First-principles data

Compound; System; Functional; Remark; Result
unsupported 5-cation-layer Hf0.5Zr0.5O2 (111) slab cleaved from the monoclinic P21/c phase; ordering: alternating Hf/Zr planes, surface substitution: O → 2 F, substitutions per face per cell: 4, cell area: 49 Å²; r2SCAN+rVV10; not checked against measurements; "mean bond distance for surface fluorine with 1 nearest-neighbour cation 1.89 Å; Bader charge averaged over surface F atoms with 1 cation–F bond -0.66 e; ⟨M–F⟩ bond length of 2-coordinated surface F atoms 2.15 Å; average q_Bader of surface F bound to 2 cations -0.75 e; ⟨M–F⟩ bond length of 3-coordinated surface F atoms 2.25 Å; average q_Bader of surface F bound to 3 cations -0.77 e"
sixth transition state in the aqueous cleavage of the Si-N bond of Si(NHSiH3)F2-NHSiH3 (a cluster model of silicon nitride) by two HF; "3 further explicit waters, etchant at 1 mol/L, its parts already together, associative path; at this point: Si-N breaks"; ωB97M-V/SMD//B3LYP-D4; -; "Wiberg bond order between the central Si and the leaving N 0.04; IAO atomic charge at the Si centre 2.00 e; q_IAO(leaving N) -1.02 e"
clean Cu(100); "Cl atom (bonded to B, and to Cu of the surface; one of 2 alike) of intact adsorbed BCl3, surface coverage 0.99 nm⁻²"; r2SCAN ΔSCF on r2SCAN+rVV10 geometries; not checked against measurements; "Cl 2p3/2 binding energy shift relative to Cl bonded to B in gas-phase BCl3 (work function of the adsorbate-free surface added) -3.08 eV; Cl 2p3/2 BE shift, initial-state part (adsorbate-free surface WF added, reference: Cl bonded to B in gas-phase BCl3) -0.10 eV; Cl 2p3/2 BE shift due to final-state effects, referenced to Cl bound to B in BCl3 vapor (WF of the adsorbate-free surface added to the BE) -2.98 eV"
α-Al2O3(0001) slab with a fluorinated surface holding 10.2 F per nm²; reaction AlBr2* + F* + SiBr4(g) → AlBr3* + SiFBr3(g) at a top Al atom (originally bonded to 3 F and 3 O), rebuilt surface geometry, in-plane cell area 1.37 nm²; HSE06-D3(BJ)//r2SCAN+rVV10; "not checked against measurements; a state may be metastable; the surface has many rebuilt forms, and lower ones may exist"; energy change on ligand uptake 0.04 eV
H-terminated AlN(0001); neutral Sc atom on Al's site, θ_H = 0.75 ML, cell area 1.00 nm²; ωB97M-V//r2SCAN+rVV10; "r2SCAN+rVV10 missed its lab check; includes a rearrangement of the surface"; "surface segregation energy from the fifth atomic layer to a covered site (negative if favourable) -1.18 eV; segregation energy from the fifth atomic layer to a threefold site in the top atomic layer (negative if favorable) -1.14 eV; energy change on moving the solute from the fifth to the third atomic layer (negative if favourable) 0.09 eV"
amorphous In-Zn oxide (In:Zn = 1:2); "O atom (bonded to 1 In and 3 Zn; 1.62 Å from the defect) at interstitial H (charge -1; as a hydroxyl; nearest metals Zn at 2.2 Å, Zn at 2.4 Å, Zn at 2.5 Å, Zn at 2.5 Å and Zn at 2.6 Å)"; HSE06 on r2SCAN geometries; "such values missed their lab check; a learned potential made the glass; it may ionize in a larger cell; metals trap two of the electrons, and in HSE06 such forms are almost never as stable as charge +1; includes a lasting rearrangement of the glass"; C_Q(¹⁷O) -2.78 MHz
amorphous In-Ga-Zn oxide (In:Ga:Zn = 1:3:6); "Ga atom (bonded to 4 O; 3.95 Å from the defect) at interstitial H (charge -1; as H on metal; nearest metals Zn at 1.7 Å, Ga at 1.9 Å, Zn at 2.1 Å, Ga at 2.4 Å and Zn at 2.9 Å)"; HSE06 on r2SCAN geometries; "such values missed their lab check; a learned potential made the glass; usually not the lowest form at this charge"; C_Q(⁷¹Ga) 17.3 MHz
reaction Ni(iPr-amd)2(g) + 2 Al(CH3)2Cl(g) + 1/2 H2(g) → NiAl(s) + Al(CH3)Cl2(g) + 2 CH3CH(CH3)NC(CH3)NC(CH3)CH3(g) + 3 CH4(g); iPr-amd: N,N'-diisopropylacetamidinate; RPBE//rev-vdW-DF2; this method missed its lab check, putting depositions too far uphill; "reaction energy from total electronic energies -3.11 eV; ΔrG at 200 °C, pi = 1 bar for every gas -4.84 eV; ΔrG at 300 °C, pi = 1 bar for every gas -5.18 eV; ΔrG at 400 °C, pi = 1 bar for every gas -5.51 eV"
heavily doped ZnSe (F-43m) with 3.12% substitution of Se by Sb ([Sb] = 6.9×10²⁰ cm⁻³); periodic impurity array (q = 0), undoped r2SCAN latt. params., site sym. -43m, w/o SOC; TASK on r2SCAN geometries; "not checked against measurements; another form is close in energy, and other methods may prefer it; its carriers are neither clearly free nor bound"; "spin magnetic moment per dopant atom 1 Bohr magnetons; Sb local moment 0.32 Bohr magnetons; spin moment on the atoms adjacent to Sb 0.10 Bohr magnetons"
gallium zinc oxide (amorphous, 2 Ga per 1 Zn); "O atom (neighbours Ga at 1.80 Å (which has 4 O), Ga at 1.83 Å (4 O), Zn at 2.22 Å (5 O); 3.14 Å from the defect) at an O vacancy holding one H (charge +1; as H on metal; the missing O was bonded to 3 Ga; nearest metals Ga at 1.8 Å, Ga at 1.9 Å, Ga at 2.8 Å, Ga at 3.5 Å and Ga at 3.7 Å)"; LAK ΔSCF on r2SCAN geometries; "not checked against measurements; a learned potential made the glass; includes a lasting rearrangement of the glass; without the cell's charged background, about 0.2 eV higher per unit of positive charge"; ΔEB(O 1s) with respect to the pristine-film O average -0.21 eV
sixfold-coordinated site on ScF3(100); ligand transfer F* + SiCl2(CH3)2 → Cl* + SiFCl(CH3)2, which hands Cl to a top Sc atom (originally bonded to 6 F), in-plane supercell area: 1.62 nm2; RPBE//r2SCAN+rVV10; not checked against measurements; lowest bound-state energy found, referenced to the separated reactants -0.58 eV
Ru(acac)2(CO)2* → Ru(acac)(CO)2* + acac* (acac = acetylacetonate) on Ru(0001) with a preadsorbed C2H5 layer of 4.4 per nm²; 1.59 nm² cell, acac: acetylacetonate; optB88-vdW//rev-vdW-DF2; "the same calculation in rev-vdW-DF2 missed its lab check on clean surfaces' barriers; the layer rearranges into a higher form than its reference, and a lower one may exist; the search may have missed a lower arrangement of the layer; a lower path may have been missed"; forward activation barrier from the adsorbed reactant 1.38 eV